| crystal | space group | case | theory | remark | result |
|---|---|---|---|---|---|
| Cu2MgS4Ti | I-42m | Pr at the Cu position, at the defect's most favorable μ limit | r2SCAN with HSE06 band edges | further charges may be stable | defect formation energy at mid-gap 2.81 eV |
| Hf3SnO8 | P2 | Fe on Hf's site, site 1c at 0.5 0.5 0 | r2SCAN with HSE06 band edges | further charges may be stable | emission linewidth at 300 K for electron capture by the 0 charge state 0.73 eV |
| AgCu7 | P4/mmm | (001) slab, Cu-terminated, with Cu, Cu, Cu, Cu, Cu and Cu beneath | DFT (r2SCAN) | - | work function φ 4.46 eV |
| Cl2O7Sm2Ta2 | C2/m | (100) slab, terminated by Cl (out of OCl), with Sm, O (out of OCl) and O beneath, from the bulk band edges | hybrid DFT (HSE06) | 4f levels left out | CBM depth below vacuum 4.10 eV |
| X2-Y2SiO5 | C2/c | N on O's site, site 8f at 0.09 0.5 0.14 | hybrid DFT (HSE06) | - | zero-phonon line energy E_ZPL for capture of an electron by the defect with charge 0 3.88 eV; relaxation energy for electron capture in charge state 0 1.29 eV; average phonon energy for electron capture in charge state 0 69 meV; lower bound on the HR factor for electron capture at charge 0 18.7; classical barrier for nonradiative electron capture in the 0 charge state 1.30 eV; PL band maximum ħω_max for radiative capture of a CBM electron in charge state 0 2.59 eV |
| Ba8IrPtAu2 | P2/m | (001) surface, ending in 2 Au over 2 Ba | DFT (r2SCAN) | - | work function φ 3.32 eV |
| Sr2V3O8 | C2/m | (31-1) surface, ending in O over O and V, from the bulk band edges | r2SCAN+U | - | ionization energy 4.71 eV |
| AlY5Zn4 | P4/mmm | (110) slab, AlY5Zn4-terminated, with AlY5Zn4 beneath | DFT (r2SCAN) | - | mean of the two principal surface stresses (tension positive) 1.0 N/m |